SnO in Cmce by r²SCAN+rVV10 -> computed smallest direct gap 2.05 eV; vs lab value: SnO (P4/nmm): smallest direct gap 2.5 eV
orthorhombic Sn<sub>2</sub>Ti<sub>3</sub>O<sub>10</sub> in Cmm2 by r²SCANh -> computed smallest direct gap 3.14 eV, computed fundamental gap including spin–orbit effects 3.14 eV, density 5.46 g/cc, energy relative to the most stable decomposition products 36 meV/atom
orthorhombic ZnMg<sub>2</sub>S<sub>3</sub> in Cmc2<sub>1</sub> by HSE06 -> computed smallest direct gap 4.25 eV
orthorhombic Ti<sub>2</sub>HfN<sub>4</sub> in Pnma by HSE06 -> computed smallest direct gap 0.72 eV
hexagonal ErCsTe<sub>2</sub> in P6<sub>3</sub>/mmc by HSEsol (remark: 4f levels left out) -> computed smallest direct gap 2.67 eV, computed fundamental gap including spin–orbit effects 1.56 eV
Ag2MgSnSe4 in P-42m by HSE06 -> computed smallest direct gap 0.92 eV
tetragonal ZnMg<sub>4</sub>Se<sub>5</sub> in I-4 by HSE06 -> computed smallest direct gap 3.42 eV
monoclinic Hg<sub>2</sub>P<sub>3</sub>Cl in C2/c by HSE06 -> computed smallest direct gap 2.31 eV, computed fundamental gap including spin–orbit effects 1.72 eV